ZrTh2Ca3N6 in C2/m, #12 / r2SCAN shifted to the HSE06 gap / refractive index at long wavelengths 2.61 / electronic permittivity 6.79 / refractive index at 589 nm 3.02 / birefringence at long wavelengths 0.193 / birefringence at 589 nm 0.493 / onset of direct absorption at 1 per μm 2.12 eV
Bi2CuHf6 in P-62m, #189 / r²SCAN / colour CIELAB (L*) 75 / colour CIELAB (a*) -1 / colour CIELAB (b*) 3 / colour CIELAB (C*) 3
RhMg2Sc in P4mm, #99 / r²SCAN / resistivity times mean free path along worst axis 19.7 ×10⁻¹⁶ Ω m²
Al2Ga5Mg5 in C2/m, #12 / r²SCAN / electrons per atom (filled shells, Ga 4s) 1.4 / band centre from the Fermi level (filled shells, Ga 4s) -6.08 eV / electrons per atom (filled shells, Ga 4p) 2.7 / band centre from the Fermi level (filled shells, Ga 4p) -3.11 eV / electrons per atom (filled shells, Al 3p) 2.5 / band centre from the Fermi level (filled shells, Al 3p) -4.01 eV
NbTaScO6 in P42nm, #102 / r²SCAN / distance to the next valence band of its spin 0.00 eV
BaH2S8 in P-1, #2 / r2SCAN+rVV10 shifted to the HSE06 gap / refractive index at 589 nm (at 40° from a) 2.06 / refractive index at 589 nm (at 47° from c) 2.38 / refractive index at 589 nm (at 44° from c) 2.54
Ce5NaTe8 in I-4, #82 / r2SCAN+rVV10 / volume 31.5 Å³ per atom
CaAl2Te4 in I422 / r2SCAN+rVV10 / energy above hull 27 meV/atom / cohesive energy 3.72 eV/atom / density 4.58 g/cm³ / formation energy with spin-orbit coupling -0.889 eV/atom
PtCaGeSi in Cmcm, #63 / r²SCAN / width of hyperbolic range 0.00 eV / mean interband ε2 from 800 to 2500 nm 22
Ni3Mg2P in P63/mmc, #194 / r²SCAN (remark: metallic, and in good metals electrons carry most of the heat) / bulk over shear modulus 1.65 / longitudinal sound speed 6.75 km/s / transverse sound speed 3.91 km/s / mean sound speed 4.34 km/s / Debye temperature 555 K / minimum lattice thermal conductivity 1.5 W/(m K)
Ni2AsTe in P-6m2, #187 / r²SCAN / reflectance (450 nm) 46 % / reflectance (550 nm) 65 % / reflectance (633 nm) 68 % / reflectance (650 nm) 69 %
C16H24CdN8O8 in P-1, #2 / r2SCAN+rVV10 / field gradient Vzz (Cd) -7.26 ×10²¹ V/m² / field gradient's asymmetry (Cd) 0.95
BiTi2Hf in P4/mmm, #123 / r²SCAN / nearest neighbours (Hf–Ti) 2.98 Å / nearest neighbours (Ti–Bi) 2.98 Å
Rh3Nb2Ti in Cmmm, #65 / r²SCAN / mean Bader basin volume (Ti) 9.2 Å³ / mean Bader basin volume (Nb) 14.0 Å³ / mean Bader basin volume (Rh) 18.4 Å³
orthorhombic perovskite sodium nickel fluoride / r2SCAN+U / net magnetic moment 0.00 μB per atom [lab value: NaNiF3 (phase not stated): saturation moment per atom = 0.0118 μB (in a saturating field, 77 K, weak ferromagnetic moment of canted antiferromagnet)]
RhRuP in Pnma, #62 / r²SCAN / calculated band gap 0.00 eV